Computed values

MVS predicts that SrAu2SnSeS3 (space group P1) has a hole conductivity effective mass (directional harmonic mean) of 0.461 m_e.
DFT-PBEsol gives CNP2Ti4 (11-20) (space group P-3m1) (4.7 Å slab) a surface energy σ of 2.4 J/m2.
r2SCAN+D3(BJ) predicts that Hf3S4Te4Zr (space group Pm) has a DOS within ~0.4 eV of EF of 0.145 states/eV per atom.
DFT-r2SCAN gives a neutral Mg-on-Ga antisite defect (Mg_Ga) in GaMgNbOs (space group F-43m) (32 atoms/cell) a calculated widest gap in the density of states around EF of 0.458 eV and a calculated energy gap between occupied and unoccupied states of 0.000 eV.
DFT-r2SCAN predicts that a neutral Si-on-Pd antisite defect (Si_Pd) in CoPdSi (space group P4/nmm) (24 atoms/cell) has a DOS within ~0.4 eV of EF of 0.585 states/eV per atom.
r2SCAN-L predicts that Sn replacing Pd (Sn_Pd) (4-fold site) in Pd2Si (space group P31m) (1 in every 18 substituted) has a DOS within ~0.4 eV of EF of 0.254 states/eV per atom.
DFT (LDA) predicts that a two-dimensional (2D) nanosheet of AsBiSe3 (remark: doubtful) has a CBM depth below vacuum of 5.3 eV.
HISS predicts that CrS5SeTa2 (space group Cm) has a calculated bandgap energy of 0.0 eV.
DFT-r2SCAN gives SSe2TeZn4 (space group Pm) a photon energy at which the absorption coefficient reaches 10 μm⁻¹ of 3.334 eV, a power reflection coefficient at 589 nm of 22.43 %, a real refractive index (589 nm) of 2.796, a k (589 nm) of 0.093, a real refractive index (193 nm) of 1.990 and a k (193 nm) of 2.449.
DFT-r2SCAN predicts that Ga replacing Zn (Ga_Zn) (site 5 of 5) in Mg3S5Te3Zn5 (space group P3m1) (1 in every 15 substituted) has a substitutional energy of 1.3 eV.
DFT-HSE06 predicts that a neutral Ba monovacancy (V_Ba) (5-fold site) in Al5Ba5In (space group P-6m2) (33-atom cell, μi = μi(pure element)) (remark: doubtful: it includes the strain energy of another functional's geometry) has a formation enthalpy of 2.0 eV.
MS1 predicts that AgBi2ClSe3 (010) (space group P21/m) (4.1 Å slab) (remark: doubtful: it includes the strain energy of another functional's geometry) has a surface energy σ of 0.2 J/m2.